We ran LAK on r2SCAN geometries on an H atom (neighbours In at 1.82 Å (which has 4 O), In at 2.11 Å (5 O); nearest O at 2.71 and 2.85 Å) at an O vacancy holding one H (charge +1; as H on metal; the missing O was bonded to 2 In and 1 Zn; nearest metals In at 1.7 Å, In at 2.4 Å, Ga at 3.1 Å, Zn at 3.3 Å and In at 3.6 Å) in amorphous InGaZnO4 of low density (4.75 g/cm³) (remark: such values missed their lab check, which had only other elements; a learned potential made the glass) and found that its quadrupole coupling C_Q of ²H is 0.040 MHz and its field-gradient asymmetry η is 0.63.